First-principles data

low-density amorphous InGaZnO₄ (5.24 g/cm³), O atom (bonded to 2 In and 2 Zn; to 2 In and 1 Zn without the defect; 3.57 Å from the defect) at an O vacancy (charge +2; the missing O was bonded to 1 In, 1 Ga and 1 Zn; nearest metals Ga at 2.1 Å, In at 2.4 Å, Zn at 2.4 Å, Zn at 2.8 Å and In at 3.2 Å) | r2SCAN (remark: not checked against measurements; a learned potential made the glass; without the cell's charged background, about 0.2 eV higher per unit of positive charge; with the core hole its sign may differ) | initial-state O 1s core-level binding energy shift relative to the O average in the defect-free film -0.17 eV | initial-state contribution to the O 1s binding energy shift, referenced to the same atom with no defect present 0.20 eV